Calculated properties

r²SCAN with HSE06 band edges predicts that Nb on Hf's site in Hf3TiO8 (space group I-42m) (site 4d at 0 0.5 0.25) (remark: further charges may be stable) has a zero phonon line (hole capture at charge 0) of 4.06 eV.
r2SCAN predicts that ZnAl₂Se₂S₂ (space group C2) has a rms displacement at 298 K (Zn, a) of 0.106 Å, a rms displacement at 298 K (Zn, b) of 0.113 Å, a rms displacement at 298 K (Zn, c) of 0.108 Å, a rms displacement at 298 K (Al, a) of 0.094 Å, a rms displacement at 298 K (Al, b) of 0.093 Å and a rms displacement at 298 K (Al, c) of 0.096 Å.
G0W0@r²SCAN, plus r²SCAN's shift by spin-orbit coupling gives chalcopyrite AgGaS₂ (space group I-42d) (on the r2SCAN structure) a theoretical band gap of 2.6 eV. As measured, AgGaS2 (I-42d) has a band gap of 2.7 eV (300 K, thermal gap).
r²SCAN with spin–orbit coupling predicts that SrCoGe (space group P4/nmm) has a magnetic anisotropy constant of 0.18 MJ/m³ and a magnetic anisotropy energy of 0.083 meV per magnetic atom.